L21 GaCo<sub>2</sub>Ta, (110) face, 4.2 Å film | DFT (PBEsol) | average nearest-neighbour interatomic distance 2.386 angstrom | extent of the slab's atomic coordinates along the surface normal 2.344 angstrom | minimum interatomic distance 2.344 angstrom
Sn<sub>3</sub>CuNi<sub>3</sub> (space group Cm), (010) face, 8.1 Å film | r2SCAN meta-GGA | average nearest-neighbour interatomic distance 2.467 angstrom | extent of the slab's atomic coordinates along the surface normal 6.391 angstrom | minimum interatomic distance 2.364 angstrom
RhAs<sub>2</sub> (space group P2<sub>1</sub>/c), (001) face, 5.6 Å film | DFT (PBEsol) | average nearest-neighbour interatomic distance 2.362 angstrom | extent of the slab's atomic coordinates along the surface normal 3.390 angstrom | minimum interatomic distance 2.335 angstrom
AuBa (space group Pnma), (100) face, 8.3 Å film | DFT (PBEsol) | average nearest-neighbour interatomic distance 3.133 angstrom | extent of the slab's atomic coordinates along the surface normal 6.947 angstrom | minimum interatomic distance 3.004 angstrom
BeCa<sub>2</sub>N<sub>2</sub> (space group I4/mmm), (100) face, 5.3 Å film | r2SCAN meta-GGA | average nearest-neighbour interatomic distance 1.833 angstrom | extent of the slab's atomic coordinates along the surface normal 3.825 angstrom | minimum interatomic distance 1.538 angstrom
GaCu<sub>2</sub>Mn (space group Fm-3m), (110) face, 6.2 Å film | DFT (PBEsol) | average nearest-neighbour interatomic distance 2.522 angstrom | extent of the slab's atomic coordinates along the surface normal 4.229 angstrom | minimum interatomic distance 2.513 angstrom
Zn<sub>4</sub>CdS<sub>5</sub> (space group Imm2), (010) face, 9.6 Å film | HSE06 hybrid DFT | average nearest-neighbour interatomic distance 2.321 angstrom | extent of the slab's atomic coordinates along the surface normal 7.990 angstrom | minimum interatomic distance 2.268 angstrom
InScS<sub>2</sub> (space group R-3m), (11-20) face, 7.4 Å film | HSE06 hybrid DFT | average nearest-neighbour interatomic distance 2.605 angstrom | extent of the slab's atomic coordinates along the surface normal 5.791 angstrom | minimum interatomic distance 2.427 angstrom